DFT results

| Formula | Space group | Case | Functional | Remark | Result |
|---|---|---|---|---|---|
| the aqueous cleavage of the Si-O bond of SiF3-OAl(OH)3⁻ (a cluster model of a silicate of Al) by water | - | 3 further explicit waters, in pure water, associative path | ωB97M-V/C-PCM//B3LYP-D4 | this method missed its lab check; includes the metal's uptake of water; the metal may hold too few waters; forms with a further bridge, which can be much lower, were left out | Gibbs energy change ΔG for forming the prereaction complex from the separated reactants at 25 °C 4.9 kJ mol⁻¹; G_rel of the 1st TS (forming Si–O bond, 25 °C, zero at separated reactants) 12.9 kJ mol⁻¹; G_rel of the 1st intermediate (adduct, T = 25 °C, referenced to separated reactants) 5.9 kJ mol⁻¹; ΔG of TS2 vs. separated reactants (H transfer, 25 °C) 28.7 kJ mol⁻¹; Gibbs free energy of the second intermediate (adduct) relative to the separated reactants at 25 °C 8.6 kJ mol⁻¹; free energy of the H-transfer transition state TS3 relative to the isolated reactants at 25 °C 17.7 kJ mol⁻¹ |
| AlN(0001)-(2×2)-Al_ad, clean surface | - | reaction AlCl3(g) → AlCl2* + Cl* (dissociative adsorption; AlCl2 goes to the Al adatom and Cl to the Al rest atom) at an adatom and the nearest rest atom (bare Al and bare Al), 1.00 nm² simulation cell | transition-state theory on rev-vdW-DF2//r2SCAN+rVV10 | r2SCAN+rVV10 missed its lab check on barriers; a barrierless path may exist; a lower path may exist; one fragment hasn't reached its own site; the saddle may be that of another motion | log10(k/s⁻¹) from the adsorbed state at 1100 °C 11.0; log10(k/s⁻¹) from the adsorbed state at 1350 °C 11.4; log10(k/s⁻¹) from the adsorbed state at 1600 °C 11.6 |
| (110) surface of zinc-blende ZnS with a H₂S coverage of one per top Zn, one third of it dissociated into SH and H | - | etch step *Zn + *SH + HF(g) + NH3(g) → *Zn-F + H2S(g) + NH3(g) (HF turning SH into H2S, with NH3 as the proton's relay), in-plane supercell area: 1.22 nm2 | r2SCAN+rVV10 | - | equilibrium length of the newly formed Zn-F bond in the optimized product structure 1.91 Å |
| splitting in aqueous solution, by the F⁻ anion with the NH₄⁺ cation, of the Si–N bond in the Si(NHSiH₃)₂(OH)-NHSiH₃ cluster used to model silicon nitride | - | with 3 extra water molecules treated explicitly, 1 mol L⁻¹ preassembled etchant, via an associative pathway | ωB97M-V/SMD//B3LYP-D4 | this method missed its lab check | G_rel of the 1st TS (forming Si–F bond, 25 °C, zero at separated reactants) 43.9 kJ mol⁻¹; G_rel of the 1st intermediate (adduct, T = 25 °C, referenced to separated reactants) 30.1 kJ mol⁻¹; ΔG of TS2 vs. separated reactants (H transfer, 25 °C) 44.5 kJ mol⁻¹; Gibbs free energy of the second intermediate (adduct) relative to the separated reactants at 25 °C 21.1 kJ mol⁻¹; G_rel of the 3rd TS (Si-N bond-breaking step, T = 25 °C, zero at isolated reactants) 23.7 kJ mol⁻¹ |
| H₃PO₄-mediated Ti–O bond scission in the TiO₂ model cluster Ti(OH)₂F-OTi(OH)₃ in water | - | 3 additional explicit waters, etchant concentration 1 mol/L, via initial coordination of the entering group to the metal | B3LYP-D4/C-PCM | this method missed its lab check; the vibrations don't confirm a saddle; the metal has fewer neighbors than in many solids, so may react far more easily than its film; the metal may hold too few waters; ωB97M-V's barriers on metals are below measured ones; forms with a further bridge, which can be much lower, were left out | Gibbs free energy increase at 25 °C between the two points that define the ωB97M-V barrier 45.5 kJ mol⁻¹ |
| Nb₄N₃ | I4/mmm | vacancy-mediated Ga diffusion, substituting for Nb, as a complex with a vacant Nb site | r²SCAN | not checked against measurements; activation energies built on it missed their lab check | activation energy for migration within the (001) plane 3.60 eV; Em (3D), upper bound 3.78 eV; maximum saddle-point energy of the dopant-moving jumps, with the lowest dopant–vacancy pair as zero 1.36 eV |
| pre-reaction complex of the gas-phase protolysis WCl₅ + CH₃CH₂OH → W(CH₃CH₂O)Cl₄ + HCl | - | multiplicity: doublet | ωB97M-V//ωB97X-D3(BJ) | not checked against measurements; strong spin-orbit coupling is left out | 298 K enthalpy referenced to the isolated reactants -87.7 kJ mol⁻¹ |
| polar orthorhombic (Pca21) HfO2 with Be on 3.12% of the cation sites and compensating vacancies on 1.56% of the O sites | - | (001) film at -2% biaxial strain, one quasi-random Hf31BeO63 cell, uniform polarization reversal with the polar and spacer layers swapping roles | r²SCAN | the same calculation in r2SCAN+rVV10 missed its lab check; real films switch at far lower fields | forward-switching intrinsic Ec, from the steepest gradient of the energy–polarization path 15.1 MV/cm; homogeneous-switching coercive field from the path's steepest slope, backward 16.2 MV/cm |
| the reaction Ni(tmeda)* → Ni* + tmeda* on Si-terminated NiSi2(111) precovered with 15.6 Ni per nm² | - | 1.15 nm² cell, tmeda: tetramethylethylenediamine | harmonic transition-state theory on RPBE//rev-vdW-DF2 | the barrier may be too high, as the path starts above the reactants' lowest state; the saddle has no imaginary mode on a rigid slab; the program warned about an electronic state | log10 of the forward rate coefficient in s⁻¹ at 200 °C 1.8; log10 of the forward rate coefficient in s⁻¹ at 300 °C 3.5; log10 of the forward rate coefficient in s⁻¹ at 400 °C 4.7; log₁₀(k_−1/s⁻¹), reverse step, per site with θ = 1 for each reacting adsorbate, T = 300 °C 5.1 |
| (0001) face of beta-Si₃N₄ carrying 6.0 NH₂ sites and 6.0 NH sites per nm² | - | band of the C-H stretch of CH bonded to two C and Ru (the lower in wavenumber of 2 such; 2 modes per cell) at the reacting site after the step Ru(chd)(CO)3 → Ru(chd)(CO)2* + CO (chd = 1,3-cyclohexadiene), slab model with a cell area of 1.5 nm² | GGA-PBEsol | such values missed their lab check in r2SCAN+rVV10; the product may have lower forms | intensity-weighted ⟨ν̃_harm⟩ 3046 1/cm |
| rhombohedral BaTiO₃ | - | Er_Ba, atoms exchanged with reservoirs of the pure elements | r2SCAN with HSE06 band edges | the guest's 4f shell is frozen; not checked against measurements | defect formation enthalpy with the Fermi energy at midgap -1.35 eV; favoured charge state with the Fermi energy at the middle of the band gap 1 e |
| Zn diffusion along the (202̄1)[12̄10] symmetric tilt grain boundary in hcp Ru | - | - | r²SCAN | this method missed its lab check | E(substitutional Zn) − E(most stable Zn state there) 0.00 eV; energy difference between the substitutional Zn–vacancy pair on Ru sites and the most stable state of Zn there 1.81 eV |
| the reactant complex of the gas-phase abstraction RhH(PF3)4 + Cl → Rh(PF3)4 + HCl | - | doublet | ωB97M-V//ωB97X-D3(BJ) | not checked against measurements | 298 K enthalpy referenced to the isolated reactants -120.1 kJ mol⁻¹ |
| Aurivillius-phase SrBi₂Ta₂O₉ | Cmc2₁ | Ir_Ta | r2SCAN with HSE06 band edges | spin-orbit coupling matters here, and is left out; less sure for a partly filled d or f shell; the carriers may be the host's own; a charge may not be stable; the host's gap is unsure | (+3/+2) thermodynamic transition level above the valence band edge 0.65 eV; (+3/+2) thermodynamic transition level below the conduction band edge 3.11 eV |
| polar orthorhombic (Pca21) HfO2 with Tb on 6.25% of the cation sites and compensating vacancies on 1.56% of the O sites | - | stress-free, one quasi-random Hf30Tb2O63 cell, uniform polarization reversal with the polar and spacer layers swapping roles | r2SCAN+rVV10 | this method missed its lab check; another path to the same state is lower; real films switch at far lower fields | forward-switching intrinsic Ec, from the steepest gradient of the energy–polarization path 17.1 MV/cm; homogeneous-switching coercive field from the path's steepest slope, backward 14.5 MV/cm |
| V_N near the Si₃N₄/GaN(11̄00) interface | - | z = 2.5 Å into a-Si₃N₄ (z = 0 at interface 2), bonding neighbors: 3 Si | HSE | one site in one model; this method missed its lab check | trap energy ET − EV for the +1/0 transition, with respect to the GaN valence band 3.09 eV; CTL (+1/0) depth below the GaN CBM 0.12 eV; ε(+1/0) − E_VBM, a-Si₃N₄ 2.12 eV; EC − Et (+1/0, a-Si₃N₄) 2.32 eV |
| Hf/C co-doped Al₀.₇₅Sc₀.₂₅N (4.17% Hf on metal sites, 4.17% C on anion sites) constrained to the flat-layered hexagonal geometry | - | zero external stress, random alloy modelled by one Al₃₄Sc₁₂Hf₂C₂N₄₆ SQS | r²SCAN | not checked against measurements | total energy difference with respect to the wurtzite phase 113.0 meV per formula unit |
| diamond (C) | - | Nb_C, charge 0, spin 1/2, about D2d symmetry, nucleus: Nb with 12 C at 1.89 to 2.59 Å, part of the defect and with the most spin | PBEsol on HSE06 geometries | - | spin-up minus spin-down electron count in the atom's Voronoi cell 0.619 electrons |
| gas-phase oxidative addition Rh(EtCp)(CO) + H2S → RhH(EtCp)(SH)(CO) | - | - | ωB97X-D3(BJ) | - | Hirshfeld stockholder charge of the first reactant's rhodium atom 0.21 e; reacting S-H bond distance in reactant 2 1.34 Å; second-reactant Mayer bond order for the S–H bond that undergoes reaction 0.99; Hirshfeld charge on S in the second reactant -0.13 e |
| TiC | Fm3̄m | vacancy-mediated Na diffusion, at a Ti lattice site with a paired Ti vacancy, rich limits bounded by the pure elements or by spontaneously forming vacancies, no competing compounds included | r²SCAN | this method missed its lab check; a lower path may be missing; diffusion in real samples may be far faster | Ti-rich activation energy for diffusion via equilibrium vacancies 7.54 eV; C-rich activation energy for diffusion via equilibrium vacancies 6.74 eV |
| the reaction Al(N(CH3)2)2F* → Al(N(CH3)2)2* + F* on Al-terminated D023-ZrAl3(110) | - | - | harmonic transition-state theory on RPBE//rev-vdW-DF2 | - | log10 of the forward rate coefficient in s⁻¹ at 200 °C 8.1; log10 of the forward rate coefficient in s⁻¹ at 300 °C 9.0; log10 of the forward rate coefficient in s⁻¹ at 400 °C 9.6; log₁₀(k_−1/s⁻¹), reverse step, per site with θ = 1 for each reacting adsorbate, T = 300 °C 10.2; log10 of the reactive sticking probability at 300 °C 0.0 |
| 4H-SiC | - | Mg_Si–B_Si center, 4H polytype, charge 0, spin 3/2, on the quasi-cubic site of Si and the quasi-cubic site of Si, about C1 symmetry, nucleus: C with 1 B at 1.67 Å, 2 Si at 1.88 to 1.89 Å and 1 Mg at 2.12 Å, with the most spin | PBEsol on HSE06 geometries | the ground state is unsure | ¹³C Fermi contact term a 14.4 MHz; dipolar part of the ¹³C hyperfine interaction, (A∥ − A_iso)/2 13.2 MHz; spin-up minus spin-down electron count in the atom's Voronoi cell 0.470 electrons |
| Zn at the Ir/TiN coincidence phase boundary with (111) planes facing each other and Ti-terminated TiN | - | substituting on the most compressed Ir site, one solute atom per 1.02 nm², matched at 16:13 surface cells, rotated by 13.9°, TiN strained by 0.8% and 0.8% | r²SCAN | not checked against measurements; an idealized interface, with no sites tried inside the TiN | energy of the segregated solute minus that of the solute on a substitutional site in bulk Ir -0.11 eV |
| the gas-phase protolysis AlH(CH3)2 + HBr → Al(CH3)2Br + H2 | - | - | ωB97M-V//ωB97X-D3(BJ) | - | 298 K reaction enthalpy -158.8 kJ mol⁻¹; molar Gibbs energy change on reaction at 100 °C and a pressure of 1 bar -149.2 kJ mol⁻¹; molar Gibbs energy change on reaction at 200 °C and a pressure of 1 bar -146.8 kJ mol⁻¹; molar Gibbs energy change on reaction at 300 °C and a pressure of 1 bar -144.6 kJ mol⁻¹; molar Gibbs energy change on reaction at 400 °C and a pressure of 1 bar -142.5 kJ mol⁻¹ |